First-principles data

With DFT-LDA, we obtain for Li2SnN2 [P-3m1] a calculated VBM–CBM gap of 2.06 eV. With r2SCAN+D3(BJ)-ATM, we obtain for MgLaNO [Pmc21] a formation energy per atom of -2.14 eV/atom. Calculations on ScPd₂Zn [P4/mmm, #123] with DFT (PBEsol) (remark: without LO-TO splitting) yield a highest phonon wavenumber at q = 0 (without LO–TO splitting) of 235 1/cm. Calculations on B2NAs [P-4m2] (at 7.5 GPa) with r2SCAN meta-GGA yield a volumetric strain of -3.344 %. With DFT (PBEsol), we obtain for Mg₂AgSb [Fm3̄m, #225] a B_0 of 57 GPa. Calculations on rock-salt InN [Fm3̄m, #225] ((110)-plane biaxial strain: -0.8%) with SOGGA yield an energy relative to the unstrained structure of 2.001 meV per atom and an avg. in-plane stress (+ = tension) of -3.046 GPa. Calculations on Mg₂AgGaTe₄ [I4̄2m, #121] with HSE06 hybrid DFT yield a formation energy per atom of -0.71 eV/atom. Calculations on Pt₂AuCu [P4/mmm, #123] with MACE-MPA-0 (machine-learned potential) yield a formation energy per atom of -0.03 eV/atom.